Calculations on the (100) Ag2InGaSe4 surface (space group I-4, No. 82) (thickness t = 6.0 Å) with HSE06@PBE yield a conduction band minimum below the vacuum level of 4.64 eV. With DFT-PBE, we obtain for Fe substituting for Zn (site 2 of 3) in Mg2Zn3O5 (space group Cm) (1 in 9) (remark: doubtful: the moment doesn't fit the electron count, so bands are partly filled on this k-mesh) a total magnetization of the cell of 4.207 μ_B and a highest spin moment of any atom of 3.563 μ_B. With DFT-PBEsol, we obtain for Hf2SnGeO8 (space group Immm) a longitudinal wave velocity of the polycrystalline aggregate of 6.591 km s⁻¹, a polycrystalline transverse sound velocity of 3.551 km s⁻¹ and a Debye temperature from elastic constants of 521.3 K. With DFT-PBE, we obtain for the (110) surface of tantalum arsenide (TaAs) (space group I4_1md, No. 109) (thickness t = 6.1 Å) a computed band-gap energy of 0.00 eV. Calculations on CaMnFeAs2 (space group I-4m2, No. 119) with DFT (LDA) yield a total magnetic moment per atom of 0.48 μB/atom. Calculations on Pt2GeSi (space group Pmn2_1, No. 31) with DFT-PBEsol yield an atomic volume of 15.5 Å^3/atom. Calculations on Ba2NiWO6 (space group Fm-3m) with PBEsol+U yield a highest spin moment of any atom of 1.731 μ_B. When Ba2NiWO6 (Fm-3m) is measured, the ordered moment is 2.3 μB (perovskite, for Ni, neutron diffraction). Calculations on WSO6 (space group R-3, No. 148) with DFT (LDA) yield an electron effective mass of 1.03 m_0. With MACE-MPA-0+D3(BJ) (machine-learned potential), we obtain for a tantalum-for-tungsten substitution in WMoSe3Te (space group P3m1, No. 156) (1 of 4 replaced) a substitution energy E_sub of -0.72 eV. Calculations on GeSn2SiO8 (space group Pmmm) with DFT (LDA) yield a computed band-gap energy of 1.75 eV. Calculations on the (10-10) B4 zinc oxide surface (thickness t = 5.7 Å) with PBE+D4 yield a computed min. direct gap of 1.358 eV. Measurements on bulk ZnO (wurtzite, P63mc) find a band gap of 3.2 eV. With PET-MAD-S 1.6 (machine-learned potential), we obtain for Se substituting for N in HfTaN2 (space group P-6m2) (1 in 18) a substitution energy E_sub of 5.42 eV.